Calculations on a Zn atom (bonded to 4 O at 1.91 to 2.04 Å) in amorphous oxide of Ga and Zn in the atomic ratio 1:5 (pristine structure from quench run 2) with HSE06 on r2SCAN geometries (remark: such values missed their lab check; a learned potential made the glass) yield a C_Q (e²qQ/h) of ⁶⁷Zn of 24.0 MHz.
With LAK on r2SCAN geometries, we obtain for a Zn atom (bonded to 4 O; 3.27 Å from the defect) at an O vacancy holding one H (charge +1; as H on metal; the missing O was bonded to 2 Ga and 1 Zn; nearest metals Ga at 1.7 Å, Zn at 2.9 Å, Ga at 3.0 Å, Zn at 3.4 Å and Zn at 3.4 Å) in amorphous oxide of Ga and Zn in the atomic ratio 1:2 (remark: such values missed their lab check; a learned potential made the glass) a C_Q (e²qQ/h) of ⁶⁷Zn of 17.8 MHz.
Calculations on a Zn atom (with a share of the trapped electrons; neighbours O at 1.89 and 1.94 Å; nearest metal Ga at 2.54 Å; 1.62 Å from the defect) at an O vacancy (charge 0; the missing O was bonded to 2 Ga and 1 Zn; nearest metals Zn at 1.6 Å, Ga at 1.8 Å, Ga at 1.8 Å, Zn at 3.2 Å and In at 3.4 Å) in amorphous InGaZnO4 (cooled at 270 K/ps) with HSE06 on r2SCAN geometries (remark: such values missed their lab check; a learned potential made the glass) yield a C_Q (e²qQ/h) of ⁶⁷Zn of 42.5 MHz and an asymmetry parameter of the nuclear quadrupole interaction of 0.30.
With r2SCAN with semicore states, we obtain for a Zn atom (bonded to 4 O at 1.92 to 2.06 Å) in amorphous oxide with a metal composition of In:Ga:Zn = 4:2:3 (pristine structure from quench run 5) (remark: such values missed their lab check; a learned potential made the glass) a C_Q (e²qQ/h) of ⁶⁷Zn of 21.1 MHz.